First-principles data

Mg$_{2}$Ge$_{2}$P$_{3}$N [C2]
functional: PBEsol
remark: doubtful
relative permittivity ε$_{r}$ (electronic contribution, averaged over directions): 9.722
long-wavelength refractive index n$_{∞}$ averaged over polarisation directions: 3.118

Bi$_{5}$SbO$_{8}$S [P1]
functional: r2SCAN
relative permittivity ε$_{r}$ (electronic contribution, averaged over directions): 5.943
long-wavelength refractive index n$_{∞}$ averaged over polarisation directions: 2.438

Mg$_{4}$SiGe$_{3}$N$_{8}$ [P1]
functional: PBEsol
relative permittivity ε$_{r}$ (electronic contribution, averaged over directions): 4.882
long-wavelength refractive index n$_{∞}$ averaged over polarisation directions: 2.209

Sr$_{2}$LaNbO$_{6}$ [C2/m]
functional: PBEsol
relative permittivity ε$_{r}$ (electronic contribution, averaged over directions): 4.714
long-wavelength refractive index n$_{∞}$ averaged over polarisation directions: 2.171

LaGaF$_{6}$ [Fm-3m]
functional: PBEsol
relative permittivity ε$_{r}$ (electronic contribution, averaged over directions): 2.080
long-wavelength refractive index n$_{∞}$ averaged over polarisation directions: 1.442
birefringence n$_{∥}$ − n$_{⊥}$ relative to the optic axis: 0.000

CsGaF$_{4}$ [P4/mmm]
functional: PBEsol
relative permittivity ε$_{r}$ (electronic contribution, averaged over directions): 2.394
long-wavelength refractive index n$_{∞}$ averaged over polarisation directions: 1.547
birefringence n$_{∥}$ − n$_{⊥}$ relative to the optic axis: -0.017

NaCP [Cc]
functional: PBEsol
relative permittivity ε$_{r}$ (electronic contribution, averaged over directions): 4.438
long-wavelength refractive index n$_{∞}$ averaged over polarisation directions: 2.107

BaSr$_{2}$La$_{3}$N$_{3}$O$_{3}$ [Cm]
functional: SOGGA11
relative permittivity ε$_{r}$ (electronic contribution, averaged over directions): 6.141
long-wavelength refractive index n$_{∞}$ averaged over polarisation directions: 2.478

Sr$_{4}$PbS$_{5}$ [I4/m]
functional: r2SCAN
relative permittivity ε$_{r}$ (electronic contribution, averaged over directions): 5.353
long-wavelength refractive index n$_{∞}$ averaged over polarisation directions: 2.314
birefringence n$_{∥}$ − n$_{⊥}$ relative to the optic axis: 0.180

Ba$_{5}$P$_{4}$ [Cmce], (001)-plane biaxial strain: -1.5%
functional: PBEsol
remark: doubtful
relative permittivity ε$_{r}$ (electronic contribution, averaged over directions): 10.53
long-wavelength refractive index n$_{∞}$ averaged over polarisation directions: 3.245

InAl2N3 [P3m1], +2.25% biaxial strain in the (10-10) plane
functional: PBEsol
remark: doubtful
relative permittivity ε$_{r}$ (electronic contribution, averaged over directions): 5.895
long-wavelength refractive index n$_{∞}$ averaged over polarisation directions: 2.428

RaZrO3 [Pm-3m]
functional: PBEsol
relative permittivity ε$_{r}$ (electronic contribution, averaged over directions): 5.019
long-wavelength refractive index n$_{∞}$ averaged over polarisation directions: 2.240
birefringence n$_{∥}$ − n$_{⊥}$ relative to the optic axis: 0.000